- monoclinic CrRu₂ (space group C2/m), (100) facet, t_film = 18.5 Å: HSE06 density of states within about 0.2 eV of the Fermi level 0.704 states/eV per atom
- cubic V₃Ir (space group Fm3̄m), (110) facet, t_film = 6.3 Å: GAM density of states within about 0.2 eV of the Fermi level 1.317 states/eV per atom
- rhombohedral RuCo₅Ni (space group R3m): PBEsol density of states within about 0.2 eV of the Fermi level 1.225 states/eV per atom, spin polarisation near the Fermi level -49.45 %, largest spin moment on one atom 1.706 μB
- tetragonal HfTi₂Ga₂ (space group P4/mbm), (100) facet, t_film = 3.6 Å: SG4 density of states within about 0.2 eV of the Fermi level 1.456 states/eV per atom
- tetragonal U₂Co₂In (space group P4/mbm), (100) facet, t_film = 7.3 Å: PBEsol density of states within about 0.2 eV of the Fermi level 2.021 states/eV per atom, spin polarisation near the Fermi level 41.63 %, largest spin moment on one atom 1.815 μB
- tetragonal MnCoCdSi (space group P4mm), (110) facet, t_film = 3.9 Å: PBEsol density of states within about 0.2 eV of the Fermi level 1.118 states/eV per atom, spin polarisation near the Fermi level -52.52 %, largest spin moment on one atom 3.107 μB
- PtAu (space group Cmmm), (100) surface, 9.7 Å film: HSE06 (remark: doubtful) density of states within about 0.2 eV of the Fermi level 0.415 states/eV per atom
- La6AlSb2, (10-10) film, about 7 Å thick (on the ordered crystal's own axes): BLYP density of states within about 0.2 eV of the Fermi level 1.525 states/eV per atom